Calculated properties

Formula, System, Method, Remark, "Log10 of the rate constant in s⁻¹ (once the molecule is beside the bond, 400 °C)", "Log10 of the rate per bond in s⁻¹ (in equilibrium with the gas at 1 bar, 400 °C)", "Log10 of the rate constant in s⁻¹ (once the molecule is beside the bond, 900 °C)", "Log10 of the rate per bond in s⁻¹ (in equilibrium with the gas at 1 bar, 900 °C)"
non-crystalline SiCN hydrogenated to 21 at.% H (cell formula Si46N32C26H28), "reaction Si-H + HCl → Si-Cl + H2 of one molecule with one Si-H bond, at one 1.5 Å bond picked as typical, with the attacked Si bonded to H at 1.50, C at 1.82, C at 1.84 and C at 1.88 Å, and the leaving H to 1 Si", transition-state theory on r²SCAN+rVV10, not checked against measurements; the glass is a bond-switching model; other bonds change too; this glass's gap and easiest reactions may be those of defects; no tunnelling or back reaction, 9.4, -3.8, 11.1, 0.4